Simulation summary

According to PBEsol, CdZnTe2 (R3m) has a computed widest gap near the Fermi level of 0.715 eV and a computed gap between filled and empty levels of 0.715 eV.